| crystal | case | method | remark | Zn 1s XPS binding energy shift (initial-state approximation) referenced to the mean of all Zn sites in the defect-free film [eV] | initial-state chemical shift of the Zn 1s XPS binding energy from the same atom's defect-free value [eV] |
|---|---|---|---|---|---|
| amorphous InGaZnO4 (cooled at 3 K/ps) | Zn atom (bonded to 4 O and 1 H; to 4 O without the defect; 2.16 Å from the defect) at an O vacancy holding one H (charge -1; as H on metal; the missing O was bonded to 2 In, 1 Ga and 1 Zn; nearest metals Zn at 1.7 Å, Ga at 1.7 Å, In at 2.0 Å, In at 2.3 Å and Zn at 3.2 Å) | DFT (r2SCAN) | not checked against measurements; a learned potential made the glass; it may ionize in a larger cell; metals trap two of the electrons, and in HSE06 such forms are almost never as stable as charge +1; without the cell's charged background, about 0.2 eV higher per unit of positive charge; with the core hole its sign may differ | -0.32 | -0.13 |